DFT results

Y₃IrPt₂In₂Sn (Amm2, #38); r2SCAN meta-GGA; electrons per atom (filled shells, Sn 5p) 2.8; band centre from the Fermi level (filled shells, Sn 5p) -3.13 eV